Computed values

PET-OMAD-S+D3(BJ) (machine-learned potential) gives Cl$_2$N$_2$TiZr (space group No. 10) an E$_f$ of -1.85 eV/atom. PBE gives chlorine substituting for selenium (next to 2 Hf and 1 Ti) in a sheet of HfSe$_4$Ti (doped with 12.5% chlorine) a thickness excluding van der Waals radii of 3.237 Å, an average nearest-neighbor distance at the 3-coordinate dopant site of 2.633 Å and a relative variation of the area per atom of -0.855 %. PBEsol gives a neutral titanium vacancy defect in HfO$_8$Ti$_2$Zr (space group No. 21) (calculated in a cell of 36 atoms) an average outward displacement of the defect's nearest neighbors of -0.071 Å and a maximum displacement of a host atom from its unrelaxed position of 0.893 Å. PW91 predicts that a PbSSnTe(11$\bar{2}$0) slab (space group No. 160) (thickness t = 6.6 Å) has an ionisation energy of 4.51 eV.